Simulation summary

compound	space group	case	method	result
HfNbN	P4/nmm	-	PET-OMat-S (machine-learned potential)	Voigt–Reuss–Hill shear modulus 99.74 GPa; modulus of elasticity (Hill average) 258.3 GPa; stiffness matrix element C11 327.1 GPa; stiffness matrix element C12 137.9 GPa; stiffness matrix element C13 148.8 GPa; stiffness matrix element C33 365.9 GPa
Rb2CdSnTe4	I-42m	-	PET-OMAD-S (machine-learned potential)	Voigt–Reuss–Hill shear modulus 9.76 GPa; modulus of elasticity (Hill average) 24.17 GPa; stiffness matrix element C11 28.03 GPa; stiffness matrix element C12 7.82 GPa; stiffness matrix element C13 6.94 GPa; stiffness matrix element C33 40.62 GPa
FeRhPt4	Amm2	-	PET-OMat-S (machine-learned potential)	Voigt–Reuss–Hill shear modulus 69.14 GPa; modulus of elasticity (Hill average) 179.3 GPa; isotropic Poisson ratio (VRH) 0.297; speed of sound (longitudinal, polycrystalline) 3.686 km/s; transverse elastic wave velocity in the polycrystal 1.982 km/s; Debye temperature ΘD from the average sound velocity 268.5 K
CsHg2GaTe4	I222	on the lattice of CsHg2InTe4	GGA-PBEsol	Voigt–Reuss–Hill shear modulus 6.43 GPa; modulus of elasticity (Hill average) 16.08 GPa; isotropic Poisson ratio (VRH) 0.249; speed of sound (longitudinal, polycrystalline) 1.796 km/s; transverse elastic wave velocity in the polycrystal 1.038 km/s